First-principles data

Calculations on monoclinic Mo2SbS2 in P2_1/m (r2SCAN-relaxed structure, b < a < c) with r2SCAN + Boltzmann transport with a constant relaxation time (remark: this method missed its lab check on Hall coefficients for a constant mean free path; so anisotropic that a polycrystal's value can lie far from the mean) yield an ordinary weak-field Hall coefficient at 295 K (negative if electron-like) (averaged over directions) of 1.90 ×10⁻¹⁰ m³/C.

Calculations on hexagonal HfNi3 in P6_3/mmc (structure optimized with r2SCAN) with r2SCAN + spin-orbit coupling + Boltzmann transport with a constant relaxation time (remark: the same calculation in r2SCAN missed its lab check on Hall coefficients for a constant mean free path; the mean Hall coefficient's sign depends on the scattering that is assumed; so anisotropic that a polycrystal's value can lie far from the mean) yield an ordinary weak-field Hall coefficient at 295 K (negative if electron-like) (field along a) of 20.0 ×10⁻¹⁰ m³/C, an ordinary weak-field Hall coefficient at 295 K (negative if electron-like) (field along c) of 55.6 ×10⁻¹⁰ m³/C and an ordinary weak-field Hall coefficient at 295 K (negative if electron-like) (averaged over directions) of 31.9 ×10⁻¹⁰ m³/C.